single Ti adatom on clean InP(110)
functional: transition-state theory on rev-vdW-DF2 with r2SCAN+rVV10's prefactor
remark: the same calculation in r2SCAN+rVV10 missed its lab check on barriers; the adatom is metastable, as it's lower once it enters or rearranges the surface; it lies within the top layers, so is no ordinary adatom; assumes that the spin changes freely along the path
hopping rate per path in the easiest direction at 25 °C: 3.3e-11 s⁻¹
hopping rate per path in the easiest direction at 100 °C: 1.7e-06 s⁻¹
hopping rate per path in the easiest direction at 250 °C: 0.42 s⁻¹
hopping rate per path in the easiest direction at 400 °C: 400 s⁻¹